amorphous InGaZnO4, Ga atom (bonded to 4 O; 2.72 Å from the defect) at interstitial H (charge -1; as H on metal; nearest metals Zn at 1.6 Å, Ga at 1.8 Å, Ga at 2.7 Å, In at 3.1 Å and Ga at 3.3 Å); HSE06 on r2SCAN geometries (remark: such values missed their lab check; a learned potential made the glass; usually not the lowest form at this charge; the sign means little, as η is near 1); nuclear quadrupole coupling constant C_Q of ⁷¹Ga: -9.2 MHz
amorphous In-Ga-Zn oxide (In:Ga:Zn = 2:1:1), Ga atom (bonded to 4 O; 2.39 Å from the defect) at interstitial H (charge -1; as a hydroxyl; nearest metals Ga at 2.3 Å, Ga at 2.4 Å, Zn at 2.6 Å, Zn at 2.6 Å and Zn at 2.6 Å); LAK on r2SCAN geometries (remark: such values missed their lab check; a learned potential made the glass; it may ionize in a larger cell; metals trap two of the electrons, and in HSE06 such forms are almost never as stable as charge +1); nuclear quadrupole coupling constant C_Q of ⁷¹Ga: 27.4 MHz